DFT results

B2 CaHg by r2SCAN+rVV10 → shear modulus 24 GPa, Young's modulus 62 GPa
LaWB4 (space group Pbam), (100) surface by DFT-r2SCAN → work function 3.61 eV